First-principles data

Calculations on scandium replacing zirconium complexed with hydrogen at an interstitial site (Sc_Zr–Hᵢ) in monoclinic ZrO₂ (charge -1, spin 1/2, about C1 symmetry) with DD-PBE0 on HSE06 geometries (remark: this charge is never the stable one) yield a combined contribution of all hydrogen atoms to the net spin magnetisation of 0.06 electrons, a combined contribution of all oxygen atoms to the net spin magnetisation of 0.27 electrons, a combined contribution of all scandium atoms to the net spin magnetisation of 0.01 electrons and a combined contribution of all zirconium atoms to the net spin magnetisation of 0.67 electrons.

Calculations on WC (P-6m2) (WC-type structure, under a constant hydrostatic pressure of 8 GPa, in shear on (0001) along [1-100], other stresses relaxed, stress and strain counted from the hydrostatic state) with r²SCAN yield an ε_⊥ (normal to the slip plane) at shear strain γ = 1.4% of 0.0 %, an ε_⊥ (normal to the slip plane) at shear strain γ = 3.5% of 0.0 %, an ε_⊥ (normal to the slip plane) at shear strain γ = 7% of 0.2 %, an ε_⊥ (normal to the slip plane) at shear strain γ = 10.5% of 0.4 %, an ε_⊥ (normal to the slip plane) at shear strain γ = 12.2% of 0.6 % and an ε_⊥ (normal to the slip plane) at shear strain γ = 14% of 0.7 %.

Calculations on zirconium replacing lanthanum (Zr_La) in hexagonal La₂O₃ (charge 0, spin 1/2, about Cs symmetry, nucleus: La with 7 O at 2.32 to 2.79 Å, 3.72 Å from the atom with the most spin) with HSE (remark: hardly checked against measurements for such a metal; this charge is never the stable one; the isotropic part lacks core polarization) yield an isotropic hyperfine constant a_iso of ¹³⁹La of 47.9 MHz and a ¹³⁹La dipolar hyperfine term A_dip (A∥ = A_iso + 2A_dip) of -0.94 MHz.

With r²SCAN+rVV10, we obtain for the band of the wag of NH2 bonded to Si (the higher in wavenumber of 2 such; one mode per cell) at the reacting site after the step N-H* + MoO2Cl2 → N-MoO2Cl* + HCl on Si(100)-(2×1):H,NH₂ (one of each per dimer, NH₂ at the same end of every dimer in a row) (1.2 nm² cell) (remark: the product may have lower forms) a relative contribution of the named vibration to the band of 74 %.

With r²SCAN, we obtain for Ca-substituted GaSb (F-43m, 3.12% Ca occupancy on the Ga site, 5.5×10²⁰ cm⁻³) (periodic array of neutral dopants, at the undoped r2SCAN+rVV10 lattice, site symmetry 3m, no spin-orbit coupling) (remark: not checked against measurements; another form is close in energy, and other methods may prefer it) a L-valley energy relative to the conduction band minimum in the undoped host of 0.194 eV, a L-valley energy relative to the conduction band edge (doped minus undoped) of -0.057 eV, a Δ-valley energy at 0.81 Γ–X relative to the CBM (undoped) of 0.557 eV and a doping-induced change in the Δ-valley energy (k = 0.81 ΓX) relative to the conduction band edge of -0.129 eV.

With ωB97M-V/C-PCM//B3LYP-D4 with no outer waters, we obtain for the aqueous equilibrium [Cr(C3H4N2)(H2O)5]³⁺ + C3H4N2 ⇌ [Cr(C3H4N2)2(H2O)4]³⁺ + H2O (ligand, in any protonation state: pyrazole) (remark: the same calculation in ωB97M-V/SMD missed its lab check) a binding constant expressed as log10 K at 25 °C of 5.7.

With r²SCAN, we obtain for an O atom (bonded to 2 In and 1 Ga; 2.87 Å from the defect) at an O vacancy holding two H (charge 0; as two H on metals; the missing O was bonded to 2 In, 1 Ga and 1 Zn; nearest metals Zn at 1.7 Å, Ga at 2.0 Å, In at 2.8 Å, In at 2.8 Å and In at 3.2 Å) in amorphous phase of In-Ga-Zn-O with 3:2:1 cation stoichiometry (remark: such values missed their lab check; a learned potential made the glass; includes a lasting rearrangement of the glass) a ¹⁷O quadrupolar coupling constant C_Q of 3.67 MHz and a quadrupolar asymmetry parameter η_Q of 0.57.

Calculations on a short-circuited TiN(111)/ZrO₂(001)/TiN(111) capacitor with a polar Pca2_1 film and Ti-terminated electrodes (8 cation planes thick, rock-salt TiN strained to fit the film, abrupt single-domain model, polarization counted from cubic fluorite, with 1/2 O added and 1/2 H added for each outermost cation at its top interface, at the bottom electrode) with spin-polarized r²SCAN+rVV10 on geometries relaxed without spin (remark: the same calculation in r2SCAN+rVV10 missed its lab check; a band edge is near the Fermi level in r2SCAN+rVV10, so carriers may spill into the film; electrons in the film probably pin an interface's barrier; includes any change in the interface's bonding) yield a switching-induced shift of the electron injection barrier (P away from minus toward the electrode) of 0.63 eV.

Calculations on the splitting of surface-bound N₂H₄ into 2 surface-bound NH₂ fragments on iridium(111) with a pre-existing chlorine coverage of 7.8 atoms per nm² (1.03 nm² cell) with rev-vdW-DF2 (remark: not checked against measurements; the layer rearranges into a higher form than its reference, and a lower one may exist; the search may have missed a lower arrangement of the layer) yield a surface reaction energy ΔE, each adsorbate in its own cell of 0.36 eV.

With GGA-PBEsol, we obtain for the band of the bend of OH bonded to two Hf (mixed with the antisymmetric Hf-O stretch of OH bonded to two Hf; the 5th highest in wavenumber of 5 such; one mode per cell) at the reacting site before the step O-HfCl3* + H2O → O-HfCl2(OH)* + HCl (earlier: HfCl4 binds at O-H and loses Cl as HCl) on a-HfO₂ terminated by OH at an areal density of 6.7 nm⁻² (1.2 nm² cell) (remark: not checked against measurements; one small patch, and a learned potential made the glass; rough, from few k-points) an infrared band strength per cell, summed over the two in-plane axes of 230 km/mol.

Calculations on SiH₂I₂* dissociating into SiHI₂* and H* on Ru/Si-terminated RuSi (CsCl type) (110) precovered with 3.1 PF₃ per square nanometre (0.97 nm² cell) with RPBE//rev-vdW-DF2 yield a transition-state energy relative to the separately adsorbed products of 1.01 eV and a TS energy vs. gas-phase reactant of 1.04 eV.

With r²SCAN on r²SCAN+rVV10 geometries, we obtain for a C atom (bonded to 2 H, N and C; one of 2 alike) of intact adsorbed SiH3(NEt2) on Ru(0001) fully covered with fcc-site H (coverage 0.99 per nm²) a Bader atomic charge q(C) in the electronic ground state of 0.32 e, a Bader charge on C in the core-hole state, including the charge of the hole of -0.75 e and a Bader electrons gained by the adsorbate upon core-hole creation (overestimates the charge transfer) of 0.44.

With rev-vdW-DF2//r²SCAN+rVV10, we obtain for the reaction O-TaCl2(OH)2* + H2O → O-TaCl(OH)3* + HCl (co-reactant's ligand exchange; following O-H* + TaCl5 → O-TaCl4* + HCl and then O-TaCl4* + H2O → O-TaCl3(OH)* + HCl and then O-TaCl3(OH)* + H2O → O-TaCl2(OH)2* + HCl; the grafted Ta is bonded to one O and one OH of the surface) on α-cristobalite SiO₂(101) slab with 4.9 single Si–OH groups per square nanometer of surface (1.63 nm² cell) (remark: r2SCAN+rVV10 missed its lab check on barriers; the saddle may be that of another motion) an E_a (from the adsorbed state) of 0.86 eV, a ΔE‡ relative to separated reactants of 0.07 eV, a backward activation energy from the adsorbed product complex of 0.03 eV and an overall E_a (max. rise from any state to a later state, incl. desorption) of 1.37 eV.

Calculations on the reaction 1/2 Cl2(g) → Cl(surface) on Cl/4H-SiC(112̄0) at 1.9 Cl per nm², starting from the bare surface (1.07 nm² cell) with rev-vdW-DF2//r²SCAN+rVV10 (remark: r2SCAN+rVV10 missed its lab check on metals) yield a mean energy of reaction for building up this coverage from zero of -2.17 eV.

Calculations on the reaction Rh(C2H4)2(Cp)* → Rh(cyclo[CCHCHCHCH])(C2H4)2* + H* on Rh(211) precovered with 7.3 CO per nm² (1.78 nm² cell) with RPBE//rev-vdW-DF2 yield a TS energy vs. gas-phase reactant of 3.20 eV.

Calculations on the transition state for the gas-phase ligand-exchange reaction SiF₄ + AlI₃ → SiF₃I + AlFI₂ (singlet path) with ωB97X-D3(BJ) yield a length of the Si-F bond being cleaved of 1.77 Å, a Mayer bond order of the breaking Si–F bond of 0.69, a length of the Al-I bond being cleaved of 2.55 Å, a Mayer bond order of the breaking Al–I bond of 0.81, a distance between the Si and I atoms of the bond being made of 2.71 Å and a MBO of the forming Si–I bond of 0.68.